DFT results

When Ba2As(100) surface (space group I4/mmm) (thickness t = 7.4 Å) is calculated with HSEsol, the work function is 2.49 eV.